Computed values

With r2SCAN, we obtain for Sr₄CrFeO₆ (space group No. 12) (remark: not the ground state) a density ρ of 5.215 g/cc, an average nearest-neighbour interatomic distance of 2.129 Å, a lattice parameter along the a axis of 5.293 Å, a unit cell dimension b of 12.67 Å, a lattice parameter c of 5.288 Å and an interaxial angle β in the conventional cell of 95.33 deg.

Calculations on the neutral nitrogen interstitial (Nᵢ) in VSe₂ (space group No. 194) (36-site supercell) with r2SCAN+D3(BJ)-ATM yield an average DOS within approximately ±0.4 eV of the Fermi level of 0.419 states/eV per atom, an electron spin polarization in an energy window around E_F of 42.39 %, a M_tot per cell of 9.262 μ_B and a maximum local spin moment of 1.232 μ_B.